Calculated properties

* orthorhombic CuTaS3 [Pnma], temperature: 300, mass of: Ta, mass: 51.0: Boltzmann equation in r²SCAN, with Ta's mass set to 51 mean lattice thermal conductivity at 300 K by the Boltzmann equation in r2SCAN, with one element's mass changed 7.80 W/(m K), lattice thermal conductivity in its best direction at 300 K by the Boltzmann equation in r2SCAN, with one element's mass changed 14.41 W/(m K), lattice thermal conductivity in its worst direction at 300 K by the Boltzmann equation in r2SCAN, with one element's mass changed 4.42 W/(m K), ratio of the best direction's lattice thermal conductivity to the worst's at 300 K by the Boltzmann equation in r2SCAN, with one element's mass changed 3.26, mean lattice thermal conductivity with one isotope of each element at 300 K by the Boltzmann equation in r2SCAN, with one element's mass changed 7.87 W/(m K), mean width of the phonons, as a share of their frequency, at 300 K by the Boltzmann equation in r2SCAN, with one element's mass changed 1.61 %
* orthorhombic ZnSiAsP [I2_12_12_1], temperature: 300, mass of: Si, mass: 72.6: Boltzmann equation in r²SCAN, with Si's mass set to 72.6 mean lattice thermal conductivity at 300 K by the Boltzmann equation in r2SCAN, with one element's mass changed 22.81 W/(m K), lattice thermal conductivity in its best direction at 300 K by the Boltzmann equation in r2SCAN, with one element's mass changed 23.04 W/(m K), lattice thermal conductivity in its worst direction at 300 K by the Boltzmann equation in r2SCAN, with one element's mass changed 22.61 W/(m K), ratio of the best direction's lattice thermal conductivity to the worst's at 300 K by the Boltzmann equation in r2SCAN, with one element's mass changed 1.02, mean lattice thermal conductivity with one isotope of each element at 300 K by the Boltzmann equation in r2SCAN, with one element's mass changed 23.53 W/(m K), mean width of the phonons, as a share of their frequency, at 300 K by the Boltzmann equation in r2SCAN, with one element's mass changed 0.77 %